orthorhombic MgHg2Se3 [Imm2]
functional: r2SCAN+rVV10
calculated Eg: 0.49 eV

FeO2 [P42/mnm]
functional: r2SCAN
E_form: -1.41 eV/atom

KBeF3 [P212121]
functional: PBE
volume per atom: 15.7 Å³ per atom

CsTeO3 [R3m]
functional: r2SCAN+rVV10
D_calc: 5.93 g/cc
energy relative to the most stable decomposition products: 189 meV/atom
cohesive energy per atom: 3.66 eV/atom